DFT results

Task: estimate the PBEsol on r²SCAN+rVV10 geometries result for a free-standing (001) film of 6 cation layers cut from monoclinic (P21/c) Hf0.5Zr0.5O2 (Hf and Zr in alternate planes, 2×1 cell, bare, doped with 2 Dy for Hf and 1 O vacancy per 53 Å² cell, dopants in the second cation layer at the face with the lower vacuum level before doping) (remark: the same calculation in r2SCAN+rVV10 missed its lab check).
Answer: segregation energy from the film's middle (negative if favorable) -0.146 eV per Dy